Computed values

SrPd4Si4 (I4/m)
functional: r2SCAN
interband contribution to ε$_{2}$ at 0.5 eV: 11
interband contribution to ε$_{2}$ at 0.75 eV: 9.2
interband contribution to ε$_{2}$ at 1 eV: 8.5
interband contribution to ε$_{2}$ at 1.25 eV: 9.2
interband contribution to ε$_{2}$ at 1.5 eV: 11
interband contribution to ε$_{2}$ at 2 eV: 16

SnNb$_{2}$Te$_{4}$ (P2$_{1}$/c)
functional: r2SCAN+rVV10
barycentre of the filled part of the Te 5s band referenced to the Fermi energy: -11.66 eV
occupation n_5p per Te atom: 4.2
barycentre of the filled part of the Te 5p band referenced to the Fermi energy: -3.32 eV

TlMn$_{2}$SbCl$_{8}$ (C2/m)
functional: r2SCAN+U+rVV10
average Tl Bader charge: 0.78 e
average Mn Bader charge: 1.42 e
average Sb Bader charge: 1.72 e
average Cl Bader charge: -0.67 e

K3CeF7 (#8)
functional: r2SCAN
occupation n_2p per F atom: 5.6
mean energy of the filled fluorine 2p states measured from the valence band edge: -0.87 eV

Ca$_{2}$LaPaN$_{4}$ (P2/m)
functional: r2SCAN
average Ca Bader charge: 1.47 e
average La Bader charge: 1.81 e
average Pa Bader charge: 2.46 e
average N Bader charge: -1.80 e

CrTi3S6 (P-31c)
functional: r2SCAN
magnitude of the S quadrupole coupling constant: 4.86 MHz
highest S NQR frequency: 2.57 MHz

cesium manganese bromide (P6$_{3}$/mmc)
functional: r2SCAN+U+rVV10
elastic stiffness C11: 35.1 GPa
elastic stiffness C12: 11.9 GPa
elastic stiffness C13: 7.1 GPa
elastic stiffness C33: 46.0 GPa
elastic stiffness C44: 3.9 GPa
measured: C33 39.3 GPa (single crystal, 298 K, ultrasonic phase comparison), C44 2.9 GPa (single crystal, 298 K, ultrasonic phase comparison)

Mg$_{2}$O(SO$_{4}$) (C2/m)
functional: r2SCAN
mean Mg Bader volume: 5.0 Å^3
mean S Bader volume: 3.4 Å^3
mean O Bader volume: 16.7 Å^3